The (010) face of Mg₂Cd₂ZnS₅ (space group Cm, monoclinic) (d_slab = 8.0 Å) was studied in DFT (PBEsol), where its calculated bandgap equals 2.41 eV.
LaSc₅Al₄ (space group P4/mmm, tetragonal) was studied in hybrid DFT (HSE06), where its calculated bandgap equals 0.00 eV.
TiTaPtAl₃ (space group Amm2, orthorhombic) was studied in hybrid DFT (HSE06), where its calculated bandgap equals 0.00 eV.
Ge₂SSe₃ (space group P1̄, triclinic) was studied in HSE06+D3(BJ), where its calculated bandgap equals 0.00 eV.
Within DFT (PBEsol), RbY₂TlS₄ (space group P6̄m2, hexagonal) is found to have a calculated bandgap of 1.80 eV.
Mo₄Cr₉ (space group R3̄m, rhombohedral) was studied in r²SCAN+rVV10, where its calculated bandgap equals 0.00 eV.
Within HISS, the (001) face of tolovkite (IrSbS) (space group P2₁3, cubic) (d_slab = 12.1 Å) is found to have a calculated bandgap of 1.33 eV.
The (100) face of Pd₄AuIn (space group C2/m, monoclinic) (d_slab = 4.2 Å) was studied in MGGAC, where its calculated bandgap equals 0.00 eV.
Sr2PtSn6 (space group P-3m1) was studied in v2-sregTM, where its calculated bandgap equals 0.00 eV.
The (110) face of Ta₂Ru (space group P4/mmm, tetragonal) (d_slab = 6.7 Å) was studied in hybrid DFT (HSE06), where its calculated bandgap equals 0.00 eV.
Cu₂ZnBr₄ (space group P4̄2m, tetragonal) was studied in hybrid DFT (HSE06), where its calculated bandgap equals 2.75 eV.
Within hybrid DFT (HSE06), CoNiAs (space group Pnma) is found to have a calculated bandgap of 0.00 eV.